- PtCo<sub>4</sub>Ni (space group P3m1): DFT-PBEsol magnetic moment 1.30 μ_B/atom